Computed values

crystal	system	method	remark	result
an isolated pair of neutral Ni and Zn atoms	lowest electronic state found, head-on collision, by centre-of-mass energy	scalar-relativistic MP2	not checked against measurements	classical turning point at 30 eV 1.228 angstrom; classical turning point at 100 eV 0.982 angstrom; classical turning point at 300 eV 0.763 angstrom
isolated system of one neutral carbon atom and one neutral arsenic atom	lowest-energy state found, zero impact parameter, as a function of c.m. collision energy	scalar-relativistic PBE0	not checked against measurements	classical turning point at 1000 eV 0.3709 angstrom; classical turning point at 3000 eV 0.2262 angstrom
isolated system of one neutral nitrogen atom and one neutral potassium atom	lowest-energy state found, zero impact parameter, as a function of c.m. collision energy	scalar-relativistic ωB97M-V	not checked against measurements	classical turning point at 1000 eV 0.334 angstrom; classical turning point at 3000 eV 0.2022 angstrom
isolated system of one neutral germanium atom and one neutral rubidium atom	lowest-energy state found, zero impact parameter, as a function of c.m. collision energy	scalar-relativistic CCSD(T)	not checked against measurements	classical turning point at 1 eV 2.293 angstrom; classical turning point at 3 eV 2.066 angstrom; classical turning point at 10 eV 1.720 angstrom; classical turning point at 30 eV 1.414 angstrom; classical turning point at 100 eV 1.095 angstrom; classical turning point at 300 eV 0.833 angstrom